Simulation summary

Q: What does HSE06 hybrid DFT give for Cs2Cu2ZrTe4 (C2) (remark: doubtful: it includes the strain energy of another functional's geometry)?
A: The ΔE relative to the C222 ordered structure (100% unlike pairs) is 129.9 meV atom⁻¹.

Task: estimate the DFT (PBEsol) result for K2Ag2TiS4 (P2) (C222 order with 50% unlike pairs).
Answer: ΔE relative to the C222 ordered structure (100% unlike pairs) 46.13 meV atom⁻¹

Q: What does r2SCAN meta-GGA give for Rb2Li2ZrS4 (C222) (C222 order with 50% unlike pairs) (remark: doubtful: it includes the strain energy of another functional's geometry)?
A: The ΔE relative to the C222 ordered structure (100% unlike pairs) is -5.626 meV atom⁻¹.

Task: estimate the DFT-LDA result for Cs2Cu2HfSe4 (C2) (remark: doubtful: it includes the strain energy of another functional's geometry).
Answer: ΔE relative to the C222 ordered structure (100% unlike pairs) 149.7 meV atom⁻¹

Q: What does DFT (PBEsol) give for K2Au2ZrTe4 (P2) (C222 site ordering, fraction of unlike pairs = 50%)?
A: The ΔE relative to the C222 ordered structure (100% unlike pairs) is 94.05 meV atom⁻¹.